Zn3Se2S [Imm2] by r2SCAN+rVV10 => E_form -0.87 eV atom⁻¹
ordered Cd0.2Zn0.8Se [I-4] by DFT-r2SCAN => E_form -0.83 eV atom⁻¹
CsPd2Sn [Pmmn] by DFT-r2SCAN => E_form -0.40 eV atom⁻¹
Ca3Ag3Zn8 [Immm] by DFT-r2SCAN => E_form -0.26 eV atom⁻¹
ordered Zr1.5Ti1.5W2Te1.5Se6.5S2 [P3] by DFT-r2SCAN => E_form -1.05 eV atom⁻¹
Li19Ga8C48 [P-3m1] by r2SCAN+rVV10 => E_form -0.10 eV atom⁻¹
CuInZr2S6 [P-1] by r2SCANh => E_form -1.32 eV atom⁻¹
Ca2PbF6 [P-3m1] by r2SCAN+rVV10 => E_form -3.70 eV atom⁻¹